Calculated properties

| crystal | theory | remark | reaction energy (each species adsorbed separately) [eV] |
|---|---|---|---|
| CCHCC(ads) → CHC(ads) + C2(ads) on Ru(10-15) | rev-vdW-DF2 | not checked against measurements | -0.98 |